Q: What does r²SCAN give for an O atom (bonded to 2 In and 2 Zn; to 3 In and 1 Zn without the defect; 3.48 Å from the defect) at interstitial H (charge -1; as a hydroxyl; nearest metals Zn at 2.6 Å, Zn at 2.7 Å, Zn at 2.8 Å, In at 2.9 Å and In at 3.3 Å) in non-crystalline InGaZnO<sub>4</sub> formed by cooling at 270 kelvin per picosecond (remark: such values missed their lab check; a learned potential made the glass; metals trap two of the electrons, and in HSE06 such forms are almost never as stable as charge +1; includes a lasting rearrangement of the glass)?
A: The ¹⁷O quadrupolar coupling constant C_Q is -2.50 MHz and the electric field gradient asymmetry parameter is 0.33.